First-principles data

Task: estimate the transition-state theory on ωB97M-V//r2SCAN+rVV10 result for the reaction Si-H* + Zr(NMe2)4 → Si-Zr(NMe2)3* + HNMe2 (ligand exchange on a hydrogen-ended surface) on Si(100)-(2×1):H, one H per surface dimer atom (slab model with a 1.18 nm² lateral cell) (remark: not checked against measurements).
Answer: log10 of the rate constant of crossing the barrier in s⁻¹ (from the adsorbed state, 100 °C) 2.5, log10 of the rate constant of crossing the barrier in s⁻¹ (from the adsorbed state, 200 °C) 4.5, log10 of the rate constant of crossing the barrier in s⁻¹ (from the adsorbed state, 300 °C) 5.9 and log10 of the rate constant of crossing the barrier in s⁻¹ (from the adsorbed state, 400 °C) 6.8